First-principles data

With HSE06-D3(BJ)//r2SCAN+rVV10, we obtain for the reaction O-H* + SnI4 → O-SnI3* + HI (first ligand exchange) on low-cristobalite SiO2(101) carrying 4.9 single (Q³) SiOH groups per 100 Å² (simulation cell of area 1.63 nm²) (remark: r2SCAN+rVV10 missed its lab check on barriers) an E_act (adsorbed reactants → TS) of 1.26 eV, a transition-state energy relative to the separated reactants of 0.29 eV, a reverse barrier height measured from the adsorbed product state of 0.43 eV and an overall activation energy (maximum energy increase from any state to any later state, including desorption) of 1.29 eV.